hybrid DFT (HSE06) run on monoclinic hafnium dioxide in #14, V_O-Ba_Hf complex, charge +1, spin 1/2, on the O site with 3 Hf at a mean 2.08 Å, about C1 symmetry, nucleus: Ba with 8 O at 2.40 to 3.35 Å, part of the defect, 2.42 Å from the atom with the most spin (remark: this charge is never the stable one) finished: quadrupole coupling constant eQV_zz/h of ¹³⁷Ba = -162 MHz, EFG asymmetry parameter η = 0.69, local spin population from Voronoi analysis = 0.033 electrons, s-orbital spin population in the atom's PAW sphere = 0.002 electrons, p-orbital spin population in the atom's PAW sphere = 0.023 electrons, N_d↑ − N_d↓ in the atom's PAW sphere = 0.011 electrons